Simulation summary

crystal & symmetry & system & theory & volume [Å³/atom] \\
\hline
ScB$_{3}$N$_{4}$ & Imm2, no. 44 & - & r2SCAN+rVV10 & 9.6 \\
LiHg$_{2}$Si$_{2}$ & P4/mbm, no. 127 & - & r2SCAN meta-GGA & 19.6 \\
SnSi4C2Ge3 & Cm & +2% uniaxial strain along [001] & GFN1-xTB (tight binding) & 18.3 \\
zirconium diselenide & P4$_{2}$/nmc, no. 137 & - & PBE+D3(BJ) & 23.4 \\